With r2SCAN+rVV10, we obtain for C22H26CdCl2N6O12 (space group P-1) a carbon 2p occupation number per atom of 2.8, a normalized first moment of the occupied C 2p projected density of states about the VBM of -4.95 eV, an oxygen 2p occupation number per atom of 4.8, a normalized first moment of the occupied O 2p projected density of states about the VBM of -3.63 eV, a chlorine 3p occupation number per atom of 1.4 and a normalized first moment of the occupied Cl 3p projected density of states about the VBM of -7.99 eV. Calculations on Ba2MgAu6Si (space group R-3m) with r2SCAN yield a barium 5p occupation number per atom of 6.0, a centroid of the occupied Ba 5p PDOS (EF = 0) of -14.23 eV, a gold 5d occupation number per atom of 9.8, a centroid of the occupied Au 5d PDOS (EF = 0) of -4.81 eV, a silicon 3p occupation number per atom of 3.3 and a centroid of the occupied Si 3p PDOS (EF = 0) of -4.26 eV.